wurtzite aluminium nitride [#186], Va_Al-Zn_Al pair, net magnetization 3 μB (q = +1), 2 μB (q = 0) by DD-r²SCAN (remark: the same atoms are lower as another defect; the spin is unsure; may be a broken-symmetry spin state) → (+1/0) donor level above the valence band 1.02 eV, (+1/0) donor level below the conduction band 5.62 eV
hexagonal gallium mononitride, Fᵢ-Va_Ga pair, net magnetization 2 μB (q = 0), 1 μB (q = -1) by HISS (remark: the same atoms are lower as another defect; the spin is unsure; this method missed its lab check) → (0/-1) acceptor level above the valence band 2.03 eV, (0/-1) acceptor level below the conduction band 2.03 eV
baddeleyite-type hafnium(IV) oxide, Fᵢ-Ca_Hf pair, total spin moment of 1 μB in the -2 charge state and 0 μB in the -3 charge state, with a metastable structure in the -3 charge state by HISS (remark: one charge is never the lowest (negative U); this method missed its lab check) → (-2/-3) triple acceptor level above the valence band 2.87 eV, (-2/-3) triple acceptor level below the conduction band 3.71 eV